Calculated properties

According to r2SCAN+rVV10//rev-vdW-DF2, the dissociation of adsorbed AlH2F into adsorbed AlH2 and F on Ru(0001) (remark: the same calculation in rev-vdW-DF2 missed its lab check) has an E_a from the adsorbed reactant of 2.03 eV and a saddle-point energy with respect to the gaseous reactant of -1.99 eV. According to optB88-vdW//rev-vdW-DF2, SiH(CH3)3(ads) → SiH(CH3)2(ads) + CH3(ads) on Mo(110) (remark: the same calculation in rev-vdW-DF2 missed its lab check; it probably has a faster way to split) has an E_a from the adsorbed reactant of 0.88 eV and a saddle-point energy with respect to the gaseous reactant of 0.39 eV.